With r²SCAN+rVV10, we obtain for a substitutionally disordered alloy of PtSeS (space group P-3m1, trigonal) a formation energy per atom of -0.43 eV atom⁻¹. Calculations on a substitutionally disordered alloy of Si0.5Ge0.5 (space group Fd-3m, cubic) with DFT (r2SCAN) yield a formation energy per atom of 0.01 eV atom⁻¹.